Calculated properties

1. BaO₄S in I4₁/amd: r²SCAN hydrostatic pressure coefficient of the energy gap 45.7 meV/GPa, calculated change in band gap per unit volumetric strain -3.23 eV, hydrostatic bulk modulus 70.5 GPa; vs experiment: BaO4S (barite, Pnma): bulk modulus = 52.9 GPa (single crystal, 298 K, Reuss value from single-crystal elastic constants)
2. As₅Rh₅V₄ in I4̄: r2SCAN shifted to the HSE06 gap ordinary refractive index at 589 nm 5.98, index of refraction along c at a wavelength of 589 nm 6.41
3. ClCuS₂ in P2₁/c: r2SCAN+rVV10 electron effective mass along the b axis 0.86 mₑ, electron m* at 25° relative to [101] 2.0 mₑ, electron m* at 2° relative to [101̄] 5.4 mₑ
4. Ag₂CaF₈ in P4/mcc: r²SCAN shear modulus μ 18.8 GPa, Young's modulus (Y) 45.7 GPa, Poisson ratio (ν) 0.22, ρ 4.10 g/cm³, hydrostatic bulk modulus 25.5 GPa, universal anisotropy index A^U 0.25
5. BiCa₂Sb in R3m: r2SCAN+rVV10 optical reflectivity R at 450 nm 39 %, optical reflectivity R at 550 nm 40 %, optical reflectivity R at 633 nm 40 %, optical reflectivity R at 650 nm 39 %
6. La₂Ni₃RhSi₄ in P4̄m2: r²SCAN E_form -0.86 eV atom⁻¹
7. C₁₃H₂₀ClGaN₂O₂ in P1̄: r2SCAN+rVV10 Bader volume averaged over N sites 12.7 Å^3, Bader volume averaged over H sites 6.5 Å^3, Bader volume averaged over Ga sites 8.5 Å^3, Bader volume averaged over C sites 9.1 Å^3, Bader volume averaged over O sites 14.8 Å^3, Bader volume averaged over Cl sites 31.9 Å^3
8. Pd₅Pt₅Ta₂ in C2/m: r²SCAN density of states at the Fermi energy 0.45 per eV per atom